Simulation summary

* Zn2InAs (P63/mmc), at 2 GPa: GGA-PBEsol volume per atom 19 Å3/atom
* sulvanite-type copper tantalum selenide, uniaxial strain ∥ [111]: +2.4%, transverse dimensions constant: r²SCAN CBM effective mass 1.07 m0
* Mn3Co3Sn2 (Amm2): r²SCAN (remark: doubtful) volume per atom 15 Å3/atom
* BiNbO₆Pb₂ (Amm2), -3% (010) biaxial strain: r²SCAN calculated lowest direct band-gap energy E_dir 2.344 eV